Simulation summary

PBEsol gives an interstitial N atom at the Σ9 (221)[11̄0] symmetric tilt boundary of CsCl-structured NiAl (area per solute atom of 0.74 nm²) (remark: not checked against measurements; the cut leaves faces that lie above the crystal's plain ones) a solute-induced change in the work of separation per solute atom in the Rice-Wang model, solute staying where cleavage leaves it (negative = embrittling) of -0.07 eV.
ωB97M-V//ωB97X-D3(BJ) predicts that gaseous TiH3(SH) (name: trihydrido(sulfanyl)titanium) has a change in cation energy upon geometry optimization from the neutral structure (cation rearranges) of -3.08 eV and an energy of the optimised anion relative to the vertically formed anion of -0.40 eV.
rev-vdW-DF2//r2SCAN+rVV10 gives the reaction InCl3(THF)2* + 3 H* (on O) → In vacancy holding 3 H + InCl3(THF)2(g) at a top In atom (originally bonded to 5 O) on bare bixbyite In₂O₃(111) surface (surface unit cell of 1.78 nm²) (remark: not checked against measurements; a state may be metastable) a ΔE_des of the etch product of 2.08 eV.
HSE06 predicts that adjacent Se vacancies in the same plane of free-standing monolayer 1T-HfSe₂ (remark: depends on the cell's size; not checked against measurements) has an E_f(q = 0), referenced to bulk Se of 7.31 eV, a formation energy of the neutral defect under Hf-rich conditions of 2.67 eV and a formation energy of the neutral defect under Se-rich conditions of 7.31 eV.